DFT results

C (space group Fd-3m), +4.5% shear strain between [110] and [001] / r2SCAN / mean distance to the nearest neighbour: 1.514 Å / shortest distance from C to its first shell of neighbours: 1.514 Å / longest distance from C to its first shell of neighbours: 1.575 Å
Ti₂CuIn (space group #123), constrained to the Ti₂PdIn lattice / PBEsol / mean distance to the nearest neighbour: 2.792 Å / mean distance from the Cu site to its 12 nearest neighbours: 2.864 Å
ZnTiN2 (space group I-42d), +1.12% shear strain between [001] and [100] / r2SCAN / mean distance to the nearest neighbour: 1.950 Å / shortest distance from Zn to its first shell of neighbours: 2.039 Å / longest distance from Zn to its first shell of neighbours: 2.044 Å
CdI2-type SiS2 (space group P-3m1), +1% uniaxial strain along [11-20], other dimensions held / HSE06+D3 / mean distance to the nearest neighbour: 2.285 Å / shortest distance from S to its first shell of neighbours: 2.285 Å / longest distance from S to its first shell of neighbours: 2.298 Å
BaAl₂As₂ (space group #166), constrained to the BaGa₂As₂ lattice / r2SCAN / mean distance to the nearest neighbour: 2.684 Å / mean distance from the Al site to its 4 nearest neighbours: 2.550 Å
Zr2MoAu (space group Fm-3m), on the lattice of Ti2MoAu / r2SCAN / mean distance to the nearest neighbour: 2.749 Å / mean distance from the Zr site to its 8 nearest neighbours: 2.749 Å
ordered Sn₀.₅Ge₀.₅ (space group #187), uniaxial ε_[0001] = -3%, ε_⊥ = 0 / r2SCAN / mean distance to the nearest neighbour: 2.537 Å / shortest distance from Sn to its first shell of neighbours: 2.631 Å / longest distance from Sn to its first shell of neighbours: 2.788 Å
TaVCSe₂ (space group #156), constrained to the TaNbCSe₂ lattice / r2SCAN+D3(BJ) / mean distance to the nearest neighbour: 2.343 Å / mean distance from the V site to its 3 nearest neighbours: 2.176 Å
NbGe₂ (space group #139), constrained to the VGe₂ lattice / r2SCAN / mean distance to the nearest neighbour: 2.675 Å / mean distance from the Nb site to its 10 nearest neighbours: 2.686 Å
3R-MoSe₂, uniaxial ε_[11̄00] = +1.5%, ε_⊥ = 0 / HSE06+D3 / mean distance to the nearest neighbour: 2.508 Å / shortest distance from Mo to its first shell of neighbours: 2.507 Å / longest distance from Mo to its first shell of neighbours: 2.518 Å
HfSnS₂Se₂ (space group #164), (0001) plane strained biaxially by -1.5%, remaining dimensions unchanged / r2SCAN+D3(BJ) / mean distance to the nearest neighbour: 2.603 Å / shortest distance from S to its first shell of neighbours: 2.565 Å / longest distance from S to its first shell of neighbours: 2.565 Å
Pb₄SnS₅ (space group #166), constrained to the Pb₄SnSe₅ lattice / HSE06 / mean distance to the nearest neighbour: 3.065 Å / mean distance from the S site to its 6 nearest neighbours: 3.071 Å
Hf₃NbC₂N₂ (space group #187), constrained to the Hf₃ZrC₂N₂ lattice / r2SCAN / mean distance to the nearest neighbour: 2.260 Å / mean distance from the Nb site to its 6 nearest neighbours: 2.257 Å
InAl5As3Bi3 (space group P3m1), on the lattice of InAl5As3Sb3 / r2SCAN / mean distance to the nearest neighbour: 2.544 Å / mean distance from the Bi site to its 4 nearest neighbours: 2.660 Å
Mn₂GaC (space group #194), constrained to the Mo₂GaC lattice / r2SCAN / mean distance to the nearest neighbour: 2.253 Å / mean distance from the Mn site to its 3 nearest neighbours: 2.064 Å
MgCdZnO₃ (space group #156), uniaxial ε_[11̄00] = +1.5%, ε_⊥ = 0 / r2SCAN / mean distance to the nearest neighbour: 2.004 Å / shortest distance from O to its first shell of neighbours: 1.948 Å / longest distance from O to its first shell of neighbours: 2.214 Å
WCuAl (space group #74), constrained to the TaCuAl lattice / r2SCAN / mean distance to the nearest neighbour: 2.596 Å / mean distance from the W site to its 16 nearest neighbours: 2.937 Å
wurtz-stannite Cu₂CdSiSe₄, sheared by +6.75% between the [100] and [001] axes / HSE06 / mean distance to the nearest neighbour: 2.369 Å / shortest distance from Cu to its first shell of neighbours: 2.418 Å / longest distance from Cu to its first shell of neighbours: 2.478 Å
ordered Mg₀.₂₅Hg₀.₇₅Se₀.₂₅Te₀.₅S₀.₂₅ (space group #6), constrained to the MgCd₃SeTe₂S lattice / r2SCAN / mean distance to the nearest neighbour: 2.628 Å / mean distance from the Hg site to its 4 nearest neighbours: 2.722 Å
V₂Ga (space group #139), constrained to the V₂Al lattice / r2SCAN / mean distance to the nearest neighbour: 2.572 Å / mean distance from the Ga site to its 14 nearest neighbours: 2.830 Å
LaSc₃N₄ (space group #187), constrained to the YSc₃N₄ lattice / r2SCAN / mean distance to the nearest neighbour: 2.143 Å / mean distance from the La site to its 5 nearest neighbours: 2.316 Å
GeTe₂ (space group #60), sheared by +6.75% between the [100] and [001] axes / r2SCAN / mean distance to the nearest neighbour: 2.847 Å / shortest distance from Ge to its first shell of neighbours: 2.895 Å / longest distance from Ge to its first shell of neighbours: 3.196 Å
HfTaB₄ (space group #191), constrained to the HfZrB₄ lattice / r2SCAN / mean distance to the nearest neighbour: 2.056 Å / mean distance from the Ta site to its 12 nearest neighbours: 2.497 Å
AlTaO₄ (space group #216), constrained to the AlVO₄ lattice / HSE06 / mean distance to the nearest neighbour: 1.675 Å / mean distance from the Ta site to its 4 nearest neighbours: 1.780 Å
ordered HgS₀.₅Te₀.₅ (space group #122), constrained to the Cd₂STe lattice / r2SCAN / mean distance to the nearest neighbour: 2.633 Å / mean distance from the Hg site to its 4 nearest neighbours: 2.694 Å
ordered HgSe₀.₅Te₀.₅ (space group #59), constrained to the Sn₂SeTe lattice / PBEsol / mean distance to the nearest neighbour: 2.957 Å / mean distance from the Hg site to its 6 nearest neighbours: 3.059 Å
ordered Cd₀.₇₅Hg₀.₂₅S₀.₅Se₀.₅ (space group #160), sheared by +2.25% between the [0001] and [112̄0] axes / HSE06 / mean distance to the nearest neighbour: 2.581 Å / shortest distance from Cd to its first shell of neighbours: 2.550 Å / longest distance from Cd to its first shell of neighbours: 2.665 Å
Ga₃AlN₃As (space group #156), sheared by +2.4% between the [11̄00] and [112̄0] axes / r2SCAN / mean distance to the nearest neighbour: 2.007 Å / shortest distance from N to its first shell of neighbours: 1.947 Å / longest distance from N to its first shell of neighbours: 2.020 Å
BaSrH₃I (space group #12), constrained to the BaSrH₃Br lattice / r2SCAN / mean distance to the nearest neighbour: 2.656 Å / mean distance from the I site to its 14 nearest neighbours: 3.539 Å
LaPt₄Al₃ (space group #166), (112̄0) plane strained biaxially by +2.25%, remaining dimensions unchanged / r2SCAN / mean distance to the nearest neighbour: 2.640 Å / shortest distance from Al to its first shell of neighbours: 2.527 Å / longest distance from Al to its first shell of neighbours: 2.769 Å
ordered Ta₀.₂Nb₀.₈N (space group #38), constrained to the TaW₄N₅ lattice / r2SCAN / mean distance to the nearest neighbour: 2.190 Å / mean distance from the Nb site to its 6 nearest neighbours: 2.201 Å
ordered In₀.₂₅Al₀.₇₅P₀.₇₅Sb₀.₂₅ (space group #25), (001) plane strained biaxially by +3%, remaining dimensions unchanged / HSE06 / mean distance to the nearest neighbour: 2.500 Å / shortest distance from Sb to its first shell of neighbours: 2.654 Å / longest distance from Sb to its first shell of neighbours: 2.654 Å